Simulation summary

formula & space group & method & μ_orb of Mn (spins ∥ c) [μ_B] & m_orb(Mn) for M ∥ b [μ_B] \\
\hline
Ti5MnPt6 & Immm & r2SCAN with spin–orbit coupling & 0.024 & 0.024 \\